Simulation summary

The complex formed by Sr substituting for Zr and C substituting for O in monoclinic ZrO$_2$ (charge -1, spin 1/2, on the O site with 3 Zr at a mean 2.09 Å, about C1 symmetry, nucleus: Zr with 7 O at 2.05 to 2.27 Å, 3.13 Å from the atom with the most spin) was studied in HSE06 hybrid DFT (remark: the isotropic part is numerically unsure by about 3 MHz; the isotropic part lacks core polarization), where its ⁹¹Zr hyperfine interaction tensor eigenvalue closest to zero equals -12.8 MHz, its intermediate-magnitude principal value of the ⁹¹Zr hyperfine tensor equals -13.4 MHz and its zirconium-91 principal hyperfine coupling (largest in magnitude) equals -19.2 MHz.